r²SCAN with half a core hole run on a-InGaZnO4 obtained at a quenching rate of 270 K ps⁻¹, O atom (neighbours Ga at 1.89 Å (which has 4 O), Ga at 1.91 Å (4 O), Ga at 1.98 Å (4 O); 1.68 Å from the defect) at an O vacancy (charge +2; the missing O was bonded to 1 In and 2 Ga; nearest metals Ga at 1.6 Å, Ga at 2.1 Å, In at 2.3 Å, In at 3.3 Å and Zn at 3.6 Å), spectrum broadened by 1 eV, photon energies calibrated using the experimental ZnO peak (remark: not checked against measurements; a learned potential made the glass; includes a lasting rearrangement of the glass) finished: X-ray absorption cross-section σ at O K-edge peak 1 of 2 = 1.40 Mb, maximum cross-section σ_max of O K-edge absorption peak 2 of 2 = 0.58 Mb
r²SCAN with half a core hole run on In-Ga-Zn oxide (amorphous, 2:1:3 metal atomic ratio), O atom (neighbours Ga at 1.84 Å (which has 4 O), Zn at 1.87 Å (4 O), In at 2.19 Å (6 O); 2.65 Å from the defect) at an O vacancy (charge +2; the missing O was bonded to 2 In and 1 Zn; nearest metals In at 2.3 Å, In at 2.5 Å, Zn at 2.8 Å, Ga at 2.9 Å and Ga at 3.0 Å), spectrum broadened by 1 eV, photon energies calibrated using the experimental ZnO peak (remark: not checked against measurements; a learned potential made the glass) finished: X-ray absorption cross-section σ at O K-edge peak 1 of 3 = 0.93 Mb, maximum cross-section σ_max of O K-edge absorption peak 2 of 3 = 1.11 Mb, oxygen K-edge X-ray absorption cross section at peak 3 of 3 = 0.48 Mb
LAK with a full core hole on r²SCAN geometries run on amorphous In-Ga-Zn oxide (In:Ga:Zn = 5:1:6), O atom (neighbours Zn at 1.95 Å (which has 4 O), Zn at 2.18 Å (5 O), Zn at 2.21 Å (5 O), In at 2.29 Å (6 O)), defect-free, quenched sample 5, 1 eV broadening, energy scale calibrated to ZnO's measured peak (remark: not checked against measurements; a learned potential made the glass) finished: X-ray absorption cross-section σ at O K-edge peak 1 of 3 = 0.97 Mb, maximum cross-section σ_max of O K-edge absorption peak 2 of 3 = 0.78 Mb, oxygen K-edge X-ray absorption cross section at peak 3 of 3 = 0.32 Mb
r²SCAN with half a core hole run on amorphous In-Ga-Zn oxide (In:Ga:Zn = 1:4:1), O atom (neighbours Ga at 1.82 Å (which has 5 O), Zn at 1.92 Å (4 O), Zn at 2.03 Å (5 O)), defect-free, quenched sample 5, 1 eV broadening, energy scale calibrated to ZnO's measured peak (remark: not checked against measurements; a learned potential made the glass) finished: X-ray absorption cross-section σ at O K-edge peak 1 of 2 = 1.21 Mb, maximum cross-section σ_max of O K-edge absorption peak 2 of 2 = 1.05 Mb
LAK with a full core hole on r²SCAN geometries run on amorphous Ga-Zn oxide (Ga:Zn = 1:1), O atom (neighbours Ga at 1.87 Å (which has 4 O), Zn at 1.90 Å (3 O), Zn at 1.97 Å (4 O), Zn at 2.15 Å (4 O); 2.75 Å from the defect) at an O vacancy (charge +2; the missing O was bonded to 4 Zn; nearest metals Zn at 2.3 Å, Zn at 2.5 Å, Zn at 2.7 Å, Zn at 2.7 Å and Ga at 3.3 Å), 1 eV broadening, energy scale calibrated to ZnO's measured peak (remark: not checked against measurements; a learned potential made the glass) finished: X-ray absorption cross-section σ at O K-edge peak 1 of 3 = 1.02 Mb, maximum cross-section σ_max of O K-edge absorption peak 2 of 3 = 0.51 Mb, oxygen K-edge X-ray absorption cross section at peak 3 of 3 = 0.56 Mb
r²SCAN with half a core hole run on amorphous Ga-Zn-O with Ga:Zn = 1:2, O atom (neighbours Ga at 1.85 Å (which has 4 O), Zn at 1.92 Å (4 O), Zn at 1.94 Å (4 O)), defect-free, melt-quenched sample 1, broadened by 1 eV, energy scale aligned to the experimental peak of ZnO (remark: not checked against measurements; a learned potential made the glass) finished: X-ray absorption cross-section σ at O K-edge peak 1 of 3 = 1.00 Mb, maximum cross-section σ_max of O K-edge absorption peak 2 of 3 = 0.87 Mb, oxygen K-edge X-ray absorption cross section at peak 3 of 3 = 0.68 Mb
r²SCAN with half a core hole run on amorphous Ga-Zn-O with Ga:Zn = 1:5, O atom (neighbours Ga at 1.83 Å (which has 4 O), Ga at 1.84 Å (4 O), Zn at 1.96 Å (4 O)), defect-free, melt-quenched sample 4, broadened by 1 eV, energy scale aligned to the experimental peak of ZnO (remark: not checked against measurements; a learned potential made the glass) finished: X-ray absorption cross-section σ at O K-edge peak 1 of 2 = 0.64 Mb, maximum cross-section σ_max of O K-edge absorption peak 2 of 2 = 1.58 Mb
r²SCAN with half a core hole run on amorphous Ga-Zn-O with Ga:Zn = 5:1, O atom (of a hydroxyl; neighbours Ga at 1.83 Å (which has 4 O), Ga at 2.06 Å (5 O); H at 0.973 Å; 0.97 Å from the defect) at interstitial H (charge +1; as a hydroxyl; nearest metals Ga at 2.4 Å, Zn at 2.6 Å, Ga at 2.6 Å, Zn at 3.1 Å and Ga at 3.1 Å), spectrum broadened by 1 eV, photon energies calibrated using the experimental ZnO peak (remark: not checked against measurements; a learned potential made the glass; includes a lasting rearrangement of the glass) finished: X-ray absorption cross-section σ at O K-edge peak 1 of 2 = 1.41 Mb, maximum cross-section σ_max of O K-edge absorption peak 2 of 2 = 1.02 Mb
LAK with a full core hole on r²SCAN geometries run on amorphous Ga-Zn-O with Ga:Zn = 2:1, O atom (neighbours Ga at 1.83 Å (which has 4 O), Ga at 1.86 Å (4 O), Zn at 1.89 Å (4 O)), defect-free, melt-quenched sample 5, broadened by 1 eV, energy scale aligned to the experimental peak of ZnO (remark: not checked against measurements; a learned potential made the glass) finished: X-ray absorption cross-section σ at O K-edge peak 1 of 3 = 1.33 Mb, maximum cross-section σ_max of O K-edge absorption peak 2 of 3 = 1.22 Mb, oxygen K-edge X-ray absorption cross section at peak 3 of 3 = 0.45 Mb
r²SCAN with a full core hole run on In-Ga-Zn oxide (amorphous, 2:1:1 metal atomic ratio), O atom (neighbours Ga at 1.80 Å (which has 4 O), In at 2.09 Å (6 O), In at 2.19 Å (5 O)), defect-free, melt-quenched sample 7, broadened by 1 eV, energy scale aligned to the experimental peak of ZnO (remark: not checked against measurements; a learned potential made the glass) finished: X-ray absorption cross-section σ at O K-edge peak 1 of 3 = 1.11 Mb, maximum cross-section σ_max of O K-edge absorption peak 2 of 3 = 0.69 Mb, oxygen K-edge X-ray absorption cross section at peak 3 of 3 = 0.70 Mb
r²SCAN with a full core hole run on amorphous In-Ga-O with In:Ga = 3:1, O atom (neighbours In at 2.11 Å (which has 5 O), In at 2.14 Å (5 O), In at 2.25 Å (5 O), In at 2.55 Å (5 O); 2.35 Å from the defect) at an O vacancy (charge +2; the missing O was bonded to 3 In; nearest metals In at 2.2 Å, In at 2.3 Å, In at 2.4 Å, Ga at 3.6 Å and Ga at 3.8 Å), spectrum broadened by 1 eV, photon energies calibrated using the experimental ZnO peak (remark: not checked against measurements; a learned potential made the glass; includes a lasting rearrangement of the glass) finished: X-ray absorption cross-section σ at O K-edge peak 1 of 2 = 1.46 Mb, maximum cross-section σ_max of O K-edge absorption peak 2 of 2 = 0.46 Mb
LAK with a full core hole on r²SCAN geometries run on In2O3 in the amorphous phase, O atom (neighbours In at 2.13 Å (which has 6 O), In at 2.19 Å (6 O), In at 2.25 Å (6 O), In at 2.28 Å (6 O)), defect-free, melt-quenched sample 7, broadened by 1 eV, energy scale aligned to the experimental peak of ZnO (remark: not checked against measurements; a learned potential made the glass) finished: X-ray absorption cross-section σ at O K-edge peak 1 of 2 = 0.91 Mb, maximum cross-section σ_max of O K-edge absorption peak 2 of 2 = 1.09 Mb
r²SCAN with half a core hole run on amorphous In-Zn-O with In:Zn = 1:2, O atom (neighbours Zn at 1.92 Å (which has 4 O), Zn at 1.93 Å (4 O), In at 2.08 Å (6 O)), defect-free, melt-quenched sample 4, broadened by 1 eV, energy scale aligned to the experimental peak of ZnO (remark: not checked against measurements; a learned potential made the glass) finished: X-ray absorption cross-section σ at O K-edge peak 1 of 3 = 0.99 Mb, maximum cross-section σ_max of O K-edge absorption peak 2 of 3 = 0.95 Mb, oxygen K-edge X-ray absorption cross section at peak 3 of 3 = 0.70 Mb
r²SCAN with a full core hole run on amorphous In-Ga oxide (In:Ga = 1:5), O atom (of a hydroxyl; neighbours Ga at 2.19 Å (which has 6 O), In at 2.25 Å (5 O), In at 2.31 Å (6 O); H at 0.971 Å; 0.97 Å from the defect) at interstitial H (charge +1; as a hydroxyl; nearest metals Ga at 2.5 Å, In at 2.6 Å, Ga at 2.6 Å, In at 2.6 Å and Ga at 2.7 Å), 1 eV broadening, energy scale calibrated to ZnO's measured peak (remark: not checked against measurements; a learned potential made the glass) finished: X-ray absorption cross-section σ at O K-edge peak 1 of 4 = 1.41 Mb, maximum cross-section σ_max of O K-edge absorption peak 2 of 4 = 0.90 Mb, oxygen K-edge X-ray absorption cross section at peak 3 of 4 = 0.63 Mb, O K-edge XAS peak cross-section (peak 4 of 4) = 0.36 Mb
LAK with a full core hole on r²SCAN geometries run on amorphous In-Zn oxide (In:Zn = 1:3), mean spectrum of 8 random O atoms, defect-free, quenched sample 5, 1 eV broadening, energy scale calibrated to ZnO's measured peak (remark: not checked against measurements; a learned potential made the glass) finished: peak photoabsorption cross section in the single-peaked O K-edge spectrum = 0.95 Mb
r²SCAN with a full core hole run on In-Ga-Zn oxide (amorphous, 3:2:1 metal atomic ratio), O atom (neighbours Ga at 1.91 Å (which has 5 O), Zn at 1.97 Å (4 O), Ga at 1.98 Å (4 O), In at 2.23 Å (6 O); 2.34 Å from the defect) at an O vacancy (charge 0; the missing O was bonded to 1 In, 2 Ga and 1 Zn; nearest metals In at 1.6 Å, Ga at 1.6 Å, Ga at 2.7 Å, Zn at 3.1 Å and Ga at 3.2 Å), spectrum broadened by 1 eV, photon energies calibrated using the experimental ZnO peak (remark: not checked against measurements; a learned potential made the glass; the structure isn't a minimum in HSE06) finished: X-ray absorption cross-section σ at O K-edge peak 1 of 3 = 1.22 Mb, maximum cross-section σ_max of O K-edge absorption peak 2 of 3 = 0.75 Mb, oxygen K-edge X-ray absorption cross section at peak 3 of 3 = 0.84 Mb
r²SCAN with half a core hole run on amorphous In-Ga oxide (In:Ga = 1:1), O atom (neighbours In at 2.02 Å (which has 5 O), In at 2.08 Å (6 O), In at 2.09 Å (5 O)), defect-free, quenched sample 6, 1 eV broadening, energy scale calibrated to ZnO's measured peak (remark: not checked against measurements; a learned potential made the glass) finished: X-ray absorption cross-section σ at O K-edge peak 1 of 2 = 1.16 Mb, maximum cross-section σ_max of O K-edge absorption peak 2 of 2 = 0.98 Mb
r²SCAN with a full core hole run on amorphous In-Ga-Zn oxide (In:Ga:Zn = 4:1:1), O atom (neighbours Zn at 1.90 Å (which has 4 O), Zn at 1.94 Å (4 O), In at 2.07 Å (5 O)), defect-free, quenched sample 6, 1 eV broadening, energy scale calibrated to ZnO's measured peak (remark: not checked against measurements; a learned potential made the glass) finished: X-ray absorption cross-section σ at O K-edge peak 1 of 3 = 0.88 Mb, maximum cross-section σ_max of O K-edge absorption peak 2 of 3 = 0.88 Mb, oxygen K-edge X-ray absorption cross section at peak 3 of 3 = 0.47 Mb
r²SCAN with a full core hole run on In-Ga-Zn oxide (amorphous, 1:3:6 metal atomic ratio), O atom (neighbours Zn at 1.95 Å (which has 4 O), In at 2.11 Å (6 O), In at 2.13 Å (5 O)), defect-free, melt-quenched sample 7, broadened by 1 eV, energy scale aligned to the experimental peak of ZnO (remark: not checked against measurements; a learned potential made the glass) finished: X-ray absorption cross-section σ at O K-edge peak 1 of 3 = 0.75 Mb, maximum cross-section σ_max of O K-edge absorption peak 2 of 3 = 0.91 Mb, oxygen K-edge X-ray absorption cross section at peak 3 of 3 = 0.40 Mb
r²SCAN with a full core hole run on Ga2O3 in the amorphous phase, O atom (neighbours Ga at 1.84 Å (which has 4 O), Ga at 1.99 Å (4 O), Ga at 2.03 Å (5 O)), defect-free, melt-quenched sample 5, broadened by 1 eV, energy scale aligned to the experimental peak of ZnO (remark: not checked against measurements; a learned potential made the glass) finished: X-ray absorption cross-section σ at O K-edge peak 1 of 2 = 1.11 Mb, maximum cross-section σ_max of O K-edge absorption peak 2 of 2 = 1.10 Mb
r²SCAN with half a core hole run on amorphous In-Zn-O with In:Zn = 2:1, O atom (of a hydroxyl; neighbours Zn at 2.05 Å (which has 5 O), In at 2.20 Å (6 O); H at 0.969 Å; 0.97 Å from the defect) at interstitial H (charge +1; as a hydroxyl; nearest metals Zn at 2.4 Å, In at 2.6 Å, In at 2.8 Å, In at 2.8 Å and In at 3.4 Å), spectrum broadened by 1 eV, photon energies calibrated using the experimental ZnO peak (remark: not checked against measurements; a learned potential made the glass; includes a lasting rearrangement of the glass) finished: X-ray absorption cross-section σ at O K-edge peak 1 of 3 = 0.90 Mb, maximum cross-section σ_max of O K-edge absorption peak 2 of 3 = 0.95 Mb, oxygen K-edge X-ray absorption cross section at peak 3 of 3 = 1.16 Mb
r²SCAN with a full core hole run on In-Ga-Zn oxide (amorphous, 1:3:2 metal atomic ratio), O atom (neighbours Ga at 1.78 Å (which has 4 O), In at 2.04 Å (5 O), In at 2.13 Å (5 O)), defect-free, melt-quenched sample 8, broadened by 1 eV, energy scale aligned to the experimental peak of ZnO (remark: not checked against measurements; a learned potential made the glass) finished: X-ray absorption cross-section σ at O K-edge peak 1 of 3 = 0.84 Mb, maximum cross-section σ_max of O K-edge absorption peak 2 of 3 = 0.77 Mb, oxygen K-edge X-ray absorption cross section at peak 3 of 3 = 1.07 Mb
LAK with a full core hole on r²SCAN geometries run on amorphous In-Ga-Zn oxide (In:Ga:Zn = 1:2:1), O atom (of a hydroxyl; neighbours Ga at 1.99 Å (which has 5 O), Zn at 2.25 Å (4 O), In at 2.28 Å (6 O); H at 1.003 Å; 1.0 Å from the defect) at interstitial H (charge +1; as a hydroxyl; nearest metals Zn at 2.3 Å, In at 2.4 Å, Ga at 2.6 Å, In at 2.6 Å and Ga at 2.8 Å), 1 eV broadening, energy scale calibrated to ZnO's measured peak (remark: not checked against measurements; a learned potential made the glass) finished: X-ray absorption cross-section σ at O K-edge peak 1 of 3 = 1.13 Mb, maximum cross-section σ_max of O K-edge absorption peak 2 of 3 = 1.33 Mb, oxygen K-edge X-ray absorption cross section at peak 3 of 3 = 0.46 Mb
LAK with a full core hole on r²SCAN geometries run on amorphous In-Zn oxide (In:Zn = 5:1), O atom (neighbours Zn at 1.90 Å (which has 4 O), In at 2.09 Å (6 O), In at 2.22 Å (6 O)), defect-free, quenched sample 6, 1 eV broadening, energy scale calibrated to ZnO's measured peak (remark: not checked against measurements; a learned potential made the glass) finished: X-ray absorption cross-section σ at O K-edge peak 1 of 3 = 0.71 Mb, maximum cross-section σ_max of O K-edge absorption peak 2 of 3 = 0.79 Mb, oxygen K-edge X-ray absorption cross section at peak 3 of 3 = 0.76 Mb